{"formula": "hexagonal Sr3Mg6Si5", "sg": "P63/m", "case": "(12-33) surface", "xc": "r2SCAN", "remark": "may be polar", "E_surf [J m⁻²]": 0.89}
{"formula": "antifluorite K2O", "sg": "Fm-3m", "xc": "HSE06", "theoretical smallest direct band-gap energy E_g,dir [eV]": 3.66}